Computed values

## (101) Mg2NbPd3 surface in P4/mmm, No. 123, thickness t = 14.1 Å
OFR2 results
theoretical VBM–CBM gap: 0.00 eV

## (100) BiLiSr surface in Pnma, No. 62, thickness t = 16.2 Å
PBEsol results
remark: doubtful: the cells may differ in a second way, such as a distortion that only some of them made, so their differences needn't come from the stated change
specific surface energy: 0.83 J m⁻²

## Ba6FO5 in C2/m, No. 12, Se_O (site 2 of 3), substitution level 1/15
r²SCAN results
a-axis length: 6.897 angstrom
b-axis length: 11.88 angstrom
unit-cell parameter c: 6.857 angstrom
average distance from the impurity site to the 6 nearest atoms: 3.032 angstrom
per-atom volume change ΔV/V_0: 3.964 %

## Li2Ba2SbBi in P-6m2, (11-20) surface, 7.4 Å film
HSE06 results
specific surface energy: 0.69 J m⁻²

## YInS3 in Cm
AK13 results
theoretical VBM–CBM gap: 2.07 eV

## TiNiSi2 in P4/nmm
PET-OMat-S (machine-learned potential) results
mean atomic volume: 13.4 Å³/atom

## (100) SiTi8 surface in I4/mmm, No. 139, thickness t = 12.9 Å
PET-OMat-S (machine-learned potential) results
specific surface energy: 1.87 J m⁻²

## LiYS2 in I41/amd, (110) surface, 9.5 Å film
EV93 results
ionization potential: 4.54 eV

## HfSn2GeO8 in Cm, neutral O vacancy (site 1 of 8), 36-atom cell, from the pure elements
r²SCAN results
energy of formation: 4.54 eV

## Mo2Nb3W in Cmmm, No. 65
PBEsol results
Debye temperature derived from elastic moduli: 367.8 K

## (100) TiSi2-type Al2Ru surface, thickness t = 5.9 Å
r²SCAN results
mean nearest-neighbour distance: 2.465 angstrom
slab thickness between the outermost nuclei: 4.673 angstrom
separation of the closest pair of atoms: 2.453 angstrom

## Cu3MgO4 in Cmmm, No. 65
r²SCAN results
mass density: 5.962 g/cm3
mean nearest-neighbour distance: 1.996 angstrom
a-axis length: 5.620 angstrom
unit-cell parameter c: 2.832 angstrom